Calculated properties

| Crystal | System | Functional | Remark | log10 of the backward rate constant in site⁻¹ s⁻¹ at 300 °C and unit coverages |
|---|---|---|---|---|
| CH3OH* dissociation into CH3* and OH* on Ru(10-15) with 5.9 preadsorbed C2H5 per nm² | surface cell area 1.35 nm² | harmonic transition-state theory on rev-vdW-DF2 | this method missed its lab check on clean surfaces' barriers; the layer rearranges into a higher form than its reference, and a lower one may exist; the layer rearranges into a lower form than its reference; the layer has a lower arrangement that the search missed; the search may have missed a lower arrangement of the layer | -3.1 |